First-principles data

r2SCAN+rVV10 with HSE06 band edges gives Fm-3m Xe(111) on R3m InGaZnO4(11-20) a valence-band offset (Xe minus InGaZnO4) of -1.36 eV and a conduction-band offset (Xe minus InGaZnO4) of 2.62 eV.